formula  symmetry  case  functional  net cell magnetic moment change ΔM for one added He atom [μ_B]
HfPa2CaO8  P-42m, #111  He_{i} center  DFT (r2SCAN)  0.00
ZnSr2O3  Immm, #71  He_{i} center  DFT (r2SCAN)  0.00
Ru2SrBa3O9  P6_3/mmc, #194  He_{i} center  DFT (r2SCAN)  0.00
IrCuGa3  P3m1  interstitial He  DFT (r2SCAN)  0.00
K2HfO3  Pnma  interstitial He  DFT (r2SCAN)  0.00
Ti3N4  P63/m  interstitial He  DFT (r2SCAN)  0.00
Mg4Rh7As6  Im-3m  interstitial He  revTPSS  0.00
LaAsO4  I4_1/amd, #141  He_{i} center  DFT (r2SCAN)  0.00
Ti6Sr2N9  P-31m, #162  He_{i} center  DFT (r2SCAN)  0.00
HfNiAs  P63/mmc  interstitial He  DFT (r2SCAN)  0.00
Al7PtRhTi  I4mm, #107  He_{i} center  DFT (r2SCAN)  0.00
BiEuSr2O6  P2_1/c, #14  He_{i} center  DFT (r2SCAN)  0.00
Zr7Ba2O16  P6_3/m, #176  He_{i} center  DFT (r2SCAN)  0.00
CuZrP2  P4/nmm, #129  He_{i} center  DFT (r2SCAN)  0.00
HfO2  R-3  interstitial He  SCAN  0.00
2H-YCuO2  P63/mmc  interstitial He  DFT (r2SCAN)  0.00